DFT results

Crystal; Case; Functional; Remark; O 1s BE shift (initial state only) vs. mean O BE of the defect-free film [eV]; Defect-induced initial-state shift in the O 1s binding energy of the same atom [eV]
amorphous In-Ga-Zn oxide (In:Ga:Zn = 5:1:3); "O atom (neighbours Ga at 1.83 Å (which has 4 O), In at 2.08 Å (6 O), In at 2.14 Å (5 O), In at 2.34 Å (6 O); 2.61 Å from the defect) at interstitial H (charge -1; as H on metal; nearest metals In at 2.0 Å, In at 2.0 Å, Zn at 2.6 Å, Zn at 3.0 Å and Ga at 3.2 Å)"; r2SCAN; "not checked against measurements; a learned potential made the glass; usually not the lowest form at this charge; without the cell's charged background, about 0.2 eV higher per unit of positive charge; with the core hole its sign may differ"; -0.04; -0.20